DFT results

RPBE//rev-vdW-DF2 run on CpH adsorbed on Ru(0001) (remark: the same calculation in rev-vdW-DF2 missed its lab check) finished: energy of adsorption (negative = exothermic) = -0.87 eV, formation energy relative to CH4(g) and H2(g) = 5.63 eV
RPA@PBEsol//r²SCAN+rVV10 run on AlMe3 adsorbed on hydroxylated monoclinic HfO2(-111), with 2.3 terminal OH and 2.3 bridging OH per nm², coverage 0.76 per nm², intact (remark: not checked against measurements; counts from the monomer, though the vapour can be largely dimers) finished: adsorption energy, defined as E(adsorbate/surface) − E(surface) − E(free adsorbate) = -1.83 eV
rev-vdW-DF2 run on chd adsorbed on Mo(111), chd: 1,3-cyclohexadiene (remark: this method missed its lab check) finished: energy of adsorption (negative = exothermic) = -2.48 eV, formation energy relative to CH4(g) and H2(g) = 4.07 eV
vdW-DF2 run on N2H4 adsorbed on θ-TaN(0001) terminated by a complete layer of NH at the sites of the next N, 1.12 intact molecules per nm² (remark: not checked against measurements; an idealized termination) finished: adsorption energy, defined as E(adsorbate/surface) − E(surface) − E(free adsorbate) = -0.30 eV